Computed values

* tetragonal Rb2Nb4O5F2 (I4/mmm, No. 139): PBEsol enthalpy of formation -2.45 eV/atom
* tetragonal PbGaI5 (P4/n, No. 85): r2SCAN+rVV10 hole effective mass in the heaviest direction 3.71 m_e, VB1–VB2 splitting at the VBM 0.00 eV, smallest vertical gap to the next band up among states near the conduction band edge 0.00 eV, smallest energy separation to the next band among states near the valence band maximum 0.00 eV, limited conduction-band density-of-states mass 2.48 m_e
* orthorhombic AgGaO2 (Pna21, No. 33), temperature: 300: r2SCAN relative weight of four-phonon processes in the scattering of heat-conducting phonons at 300 K (r2SCAN Boltzmann transport) 32 %, phonon mean-free-path at a normalised accumulated thermal conductivity of 0.5 at 300 K (Peierls–Boltzmann equation, r²SCAN) 2.1 nm
* trigonal YSnSbO6 (P312, No. 149): HSE06 calculated E_g (direct) 5.24 eV, ρ_calc 6.03 g/cm3, energy relative to competing phases 11 meV atom⁻¹
* monoclinic PdZrCl6 (C2/m, No. 12): HSE06+D3 enthalpy of formation -1.47 eV/atom
* Sr5In4N2 (Immm): a learned potential, which relaxed it where DFT didn't volume after relaxation with a machine-learning potential only 26.24 A^3/atom, formation energy after relaxation with a machine-learned potential only -0.561 eV/atom, energy above the hull after geometry optimization with a machine-learning force field alone 16 meV atom⁻¹
* tetragonal Be(NO3)2 (I-42d, No. 122): BSE on r2SCAN Be K-edge linear dichroism 15.900 Mb, E_CBM − E_peak for the first Be K-edge XANES peak (BSE) 3.3 eV
* KTaTe2 (P63/mmc), temperature: 600, bands: hse06: Boltzmann transport with scattering in proportion to the density of states (r2SCAN's bands fitted to HSE06's, with spin-orbit coupling) undoped Seebeck coefficient at 600 K (scattering rate proportional to the DOS) 583 μV/K
* orthorhombic AcPd5P3 (Cmcm, No. 63): r2SCAN enthalpy of formation -0.79 eV/atom
* rhombohedral Pb3S2I2 (R-3m, No. 166): r2SCAN+rVV10 ρ_calc 6.89 g/cm3, energy relative to competing phases 17 meV atom⁻¹, cohesive energy E_c 3.31 eV/atom
* monoclinic ZnI2·H2O (P21, No. 4): r2SCAN enthalpy of formation -0.85 eV/atom
* cubic Cs2NaGaI6 (Fm-3m, No. 225): r2SCAN+rVV10 ρ_calc 4.59 g/cm3, energy relative to competing phases 96 meV atom⁻¹, cohesive energy E_c 2.63 eV/atom
* trigonal ScGa3Al2 (P-3m1, No. 164): r2SCAN width of the photon-energy range with indefinite permittivity 0.00 eV, CIELAB chroma C*_ab 1, lightness index L* 90, redness (a*) -1, b* color value (+ yellow, − blue) 1, smallest principal plasma frequency ħω_p 4.12 eV
* orthorhombic Pd5Cu4In (Cmmm, No. 65): r2SCAN ρ_calc 10.71 g/cm3, cohesive energy E_c 4.10 eV/atom, density of states at the Fermi level 0.306 per eV per atom
* CaIr3B4 (P63/m): r2SCAN+rVV10 current spin polarization (I_maj − I_min)/(I_maj + I_min) 0.0 %, root-mean-square Fermi speed ⟨v_F²⟩^(1/2) 3.21 10⁵ m/s, smallest principal value of the plasma frequency tensor 1.24 eV, bulk resistivity times mean free path, ρ_0λ 25.9 10⁻¹⁶ Ω m², (ρλ)_min (best transport axis) 10.6 10⁻¹⁶ Ω m², worst-axis ρλ product 92.5 10⁻¹⁶ Ω m²
* cubic ZnIr2S4 (Fd-3m, No. 227): r2SCAN+rVV10 calculated band-gap energy 1.25 eV